- acetylacetonate release SiH$_{3}$OC(CH$_{3}$)(CHC(CH$_{3}$)(O))* → acac* + SiH$_{3}$* on mixed Co/Si-terminated CoSi$_{2}$(110), acac: acetylacetonate: harmonic transition-state theory on rev-vdW-DF2 (remark: this method missed its lab check on barriers; a lower, chelated state may have been missed; it probably has a faster way to split) log10 of the forward rate constant in s⁻¹ (200 °C) 3.1, log10 of the forward rate constant in s⁻¹ (300 °C) 4.7, log10 of the forward rate constant in s⁻¹ (400 °C) 5.8
- single gas-phase pair of neutral Se and Pd atoms, spin-polarized (unrestricted), lowest state found: scalar-relativistic r2SCAN expectation value of S² (0.3 Å apart) 1.00, expectation value of S² (0.4 Å apart) 2.00, expectation value of S² (0.45 Å apart) 0.00, expectation value of S² (0.5 Å apart) 0.00, expectation value of S² (0.6 Å apart) 0.00, expectation value of S² (0.7 Å apart) 0.00
- cubic LiRhAl$_{2}$ [Fm-3m]: r2SCAN with spin–orbit coupling (remark: not checked against measurements) ballistic conductance per area (across the (001) plane) 0.891 ×10¹⁵ S/m², ballistic conductance per area (across the (110) plane) 0.880 ×10¹⁵ S/m², ballistic conductance per area (across the (111) plane) 0.894 ×10¹⁵ S/m², ballistic conductance per area (mean over all planes) 0.890 ×10¹⁵ S/m²
- gas-phase dissociative ionization e⁻ + SiEt2Cl2 → SiEt2Cl + Cl⁺ + 2 e⁻: PBE0-D3(BJ)//ωB97X-D3(BJ) (remark: not checked against measurements) thermochemical threshold energy at 0 K 17.82 eV
- beta-Si$_{3}$N$_{4}$, pair made of a C-for-Si substitution and a C-for-Si substitution ($\mathrm{C_{Si}}$–$\mathrm{C_{Si}}$), charge -1, spin 1/2, about C1 symmetry, nucleus: Si with 4 N at 1.72 to 1.76 Å, 2.77 Å from the atom with the most spin: PBEsol on HSE06 geometries (remark: this charge is never the stable one; the isotropic part lacks core polarization) isotropic ²⁹Si hyperfine coupling a -54.3 MHz, axial ²⁹Si hyperfine coupling b (A∥ = a + 2b) -3.12 MHz
- clean AlN(10-10) surface, C atom (bonded to 2 H and C, and to Al of the surface) of intact adsorbed C2H4, coverage = 1.08/nm2: HSE06 ΔSCF on r2SCAN+rVV10 geometries (remark: its lab check passed, but had no case like this) core-level C 1s binding energy (from the vacuum level of the adsorbate-free surface, calibrated to one measured line) 287.90 eV
- GeSi3 [P-4m2], Ru on Si's site, an ordered alloy, on the 1c site with 4 Si neighbours at a mean 2.36 Å: DFT-HSE06 (remark: a further charge may be stable; this method missed its lab check) only stable charge 0.00 e
- amorphous InGaZnO$_{4}$ (a-InGaZnO$_{4}$), O atom (of a hydroxyl; neighbours Zn at 2.07 Å (which has 5 O), In at 2.30 Å (5 O); H at 0.971 Å; 0.97 Å from the defect) at interstitial H (charge -1; as a hydroxyl; nearest metals Zn at 2.4 Å, Ga at 2.4 Å, Zn at 2.5 Å, In at 2.7 Å and In at 2.8 Å): LAK on r2SCAN geometries (remark: such values missed their lab check; a learned potential made the glass; metals trap two of the electrons, and in HSE06 such forms are almost never as stable as charge +1) quadrupole coupling C_Q of ¹⁷O -6.34 MHz, field-gradient asymmetry η 0.47